Simulation summary

In4HgSeTe2 (space group P2/m), external pressure of 1 GPa; DFT-r2SCAN; frequency of the lowest Γ-point optical mode (negative values denote imaginary frequencies): 31.63 cm-1
La2GeMoO8 (space group I-4), +2.4% biaxial (001) strain at constant perpendicular cell length; DFT-r2SCAN; frequency of the lowest Γ-point optical mode (negative values denote imaginary frequencies): 89.31 cm-1; direction-averaged optical dielectric constant: 4.222; n_∞ (orientational average): 2.055; Δn (n_e − n_o): -0.048
LiZn2GaAl (space group I-4m2); vdW-DF-C09; frequency of the lowest Γ-point optical mode (negative values denote imaginary frequencies): 89.25 cm-1
Sc2AlN3 (space group I4/mmm), uniaxial strain ε = +1.5% along [001]; DFT-HSE06; frequency of the lowest Γ-point optical mode (negative values denote imaginary frequencies): 98.16 cm-1